formula; system; method; remark; non-dissociative adsorption energy (negative if bound) [eV]
NH2/OH/NH-terminated amorphous Si2N2O (1.7, 3.4 and 3.4 groups/nm², respectively); PH3 adsorbed, 1.18 nm² supercell; HSE06-D3(BJ)//r²SCAN+rVV10; "not checked against measurements; one patch of a glass that a learned potential made; the slab has a lower form"; -0.41